First-principles data

α-cristobalite SiO2(101) with 4.9 single silanols per nm², band of the Hf-O stretch of O bonded to Hf and Si (mixed with the Hf-O stretch of OH bonded to Hf; one mode per cell) at the reacting site after the step Hf-O-H* + SiH(NMe2)3 → Hf-O-SiH(NMe2)2* + HNMe2 (earlier: HfCl4 binds at O-H and loses Cl as HCl, then H2O replaces the grafted group's Cl with OH, releasing HCl (three times)), 1.6 nm² cell; rev-vdW-DF2 (remark: not checked against measurements; the product may have lower forms; less sure, as it couples to atoms that were held); surface-normal component of the infrared intensity per cell 1.1 km/mol